Simulation summary

bare Ru(0001) slab, reaction HfI4 → HfI3* + I* at a full inhibitor layer of (dimethylamino)trimethylsilane (bound by SiMe3(NMe2) → SiC5H14N* + ½ H2; 1.9 per nm²), 1.57 nm² supercell / r2SCAN+rVV10 (remark: not checked against measurements; from a constrained structure, not a true saddle; the inhibitors move aside, over an unknown barrier; the top may be a constrained point on the way into the layer) / transition-state energy (relative to the separated reactants): -0.56 eV / shift of the transition-state energy by the inhibitor (inhibited less uninhibited surface, each at its best site): 5.02 eV